Within r2SCAN on HSE06 geometries, Au on a lattice site (Au_Ge) in diamond-cubic germanium (lattice parameters fixed at measured values, defect charge 0, total spin 1/2, approximate point group Cs) (remark: sensitive to the k-mesh) is found to have a net spin magnetization summed over all Au sites of 0.14 electrons and a net spin magnetization summed over all Ge sites of 0.86 electrons.